DFT results

A substitutional Si impurity at the As site in cristobalite-type boron arsenate (under the most favorable growth conditions for the defect) was studied in r2SCAN with HSE06 band edges (remark: further charges may be stable), where its formation energy at the VBM for charge state 0 equals 1.81 eV and its formation energy at the VBM for charge state -1 equals 4.20 eV. Within r²SCAN, O on C's site next to O on C's site in C (space group Fd-3m) is found to have an ε(+2/+1) − Ev of 0.99 eV, an ε(+1/0) − Ev of 1.59 eV, an ε(0/−1) − Ev of 3.58 eV and an ε(−1/−2) − Ev of 4.39 eV. Within RPA+ on r2SCAN's orbitals, Cu_i diffusion in gallium arsenide (1+ charge state) is found to have a ΔEm for three-dimensional migration of 0.22 eV. Within r2SCAN with HSE06 band edges, a substitutional Mg impurity at the Cu site in Ag1 Cu2 P1 S4 (space group Pmn2_1) (under the most favorable growth conditions for the defect) (remark: further charges may be stable) is found to have a defect formation energy E^f for a mid-gap Fermi level of 1.28 eV. An Ag-on-Ba antisite defect in Ag1 Ba1 F1 Se1 (space group P4/nmm) was studied in r2SCAN with HSE06 band edges, where its ε(0/−1) − Ev equals 0.07 eV and its Ec − ε(0/−1) equals 2.19 eV. N on O's site next to a vacancy of Cu in Cu2O (space group Pn-3m) was studied in HSE, where its complex binding energy (Fermi level in the middle of the gap, > 0 is attractive) equals -0.47 eV and its complex binding energy (Fermi level at the conduction band minimum, > 0 is attractive) equals -1.48 eV. An In-on-Bi antisite defect in Bi2In4S9 (bismuth indium sulfide) (space group P-3c1) (under the most favorable growth conditions for the defect) was studied in r2SCAN with HSE06 band edges (remark: further charges may be stable), where its defect formation energy E^f for a mid-gap Fermi level equals -0.04 eV. Within r2SCAN+rVV10 with HSE06 band edges, an In-site vacancy in indium(III) telluride (space group I4_1md) (under the most favorable growth conditions for the defect) (remark: further charges may be stable) is found to have a formation energy at the VBM for charge state +1 of 0.63 eV, a formation energy at the VBM for charge state 0 of 1.36 eV, a formation energy at the VBM for charge state -1 of 2.09 eV and a formation energy at the VBM for charge state -3 of 4.78 eV. Within r²SCAN, the Ag–vacancy pair moving on the Rh sublattice in rhodium is found to have a ΔEm for 3D migration of 1.88 eV, a maximum saddle-point energy of jumps in which the solute moves of 1.05 eV, an Arrhenius activation energy for diffusion of 3.51 eV, a vacancy formation energy of 1.81 eV and a binding energy between a solute atom and a vacancy (positive if favourable) of 0.18 eV. Within HSE, a defect pair of a substitutional P impurity at the Si site and a substitutional Ti impurity at the Si site in β-silicon nitride (remark: some electrons of P_Si–Ti_Si(-3) may be the host's own; some electrons of P_Si–Ti_Si(-4) may be the host's own; P_Si–Ti_Si(-4) may not be converged) is found to have an ε(−3/−4) − Ev of 5.60 eV and an Ec − ε(−3/−4) of 0.17 eV. Within r²SCAN, a (111)-oriented surface of antiperovskite Fe3SnC (top layer C, then Fe3Sn) is found to have a work function of 5.13 eV. Within r2SCAN with HSE06 band edges, a substitutional N impurity at the P site in sodium monophosphide (space group P2_12_12_1) (Wyckoff position 4a at (0.11, 0.56, 0.53), chemical potentials most favourable to the defect) is found to have a defect formation energy E^f for a mid-gap Fermi level of 1.83 eV. A (01-1)-oriented surface of Au2SnF8 (gold tin fluoride) (space group P-1) (top layer F, then F and F, from the bulk band edges) was studied in HSE, where its ionization potential (IP) equals 9.98 eV. Within HSE, a (001)-oriented surface of Ba1 P4 Te2 (space group Pnma) (top layer Te, then P, P, BaTe and 2 P, from the bulk band edges) is found to have an ionization potential (IP) of 5.29 eV. Within DD-RSH-CAM, interstitial Sn in LiNbO3-type ZnSnO3 (space group R3c) (remark: further charges may be stable) is found to have an ε(+4/+3) − Ev of 4.15 eV, an Ec − ε(+4/+3) of 0.22 eV, an ε(+3/+2) − Ev of 4.25 eV, an Ec − ε(+3/+2) of 0.12 eV, an ε(+2/+1) − Ev of 4.32 eV and an Ec − ε(+2/+1) of 0.05 eV. Within r²SCAN, the (10-10) surface of RhCu2 (space group P-3m1) (ending in half a plane of Rh over Cu) is found to have a shift of the outer Rh atoms toward the vacuum, relative to the slab midplane of -0.14 Å. Within HSE, a substitutional Sn impurity at the Bi site in Ba2BiInSe5 (barium bismuth indium selenide) (space group Cmc2_1) (remark: further charges may be stable) is found to have an ε(+1/−1) − Ev of 1.01 eV and an Ec − ε(+1/−1) of 0.77 eV. A substitutional Li impurity at the Cd site in Cd2ZnO3 (cadmium zinc oxide) (space group Imm2) was studied in HSE (remark: further charges may be stable), where its ε(0/−1) − Ev equals 0.25 eV and its Ec − ε(0/−1) equals 1.01 eV. A (100)-oriented surface of As1 Co2 N1 Y1 (space group Cmcm) (top layer As1 Co2 N1 Y1, then As1 Co2 N1 Y1) was studied in r²SCAN, where its surface energy σ equals 1.67 J m-2. Within r²SCAN, a (10-10)-oriented surface of potassium hexafluoroiridate(IV) (space group P-3m1) (top layer KF, then 2 F) is found to have a local magnetic moment of the topmost Ir atoms of 0.50 μ_B. La on Sn's site in La3CuSnSe7 (space group P63) (in the growth that favours it most) was studied in r2SCAN+rVV10 with HSE06 band edges, where its formation energy at the VBM for charge state 0 equals 2.78 eV and its formation energy at the VBM for charge state -1 equals 2.83 eV. Within r2SCAN+rVV10 with HSE06 band edges, a substitutional N impurity at the S site in molybdenum sulfide selenide (space group P-6m2) (under the most favorable growth conditions for the defect) (remark: further charges may be stable) is found to have a formation energy at the VBM for charge state -1 of 1.89 eV. Within r²SCAN, a (101)-oriented surface of Ba4LaO5 (barium lanthanum oxide) (space group I4) (top layer O, then Ba and O) is found to have a work function of 2.26 eV. Within r²SCAN, a (11-21)-oriented surface of HP-LaPtSn (top layer 2 Pt, then 2 La) is found to have a work function of 3.17 eV.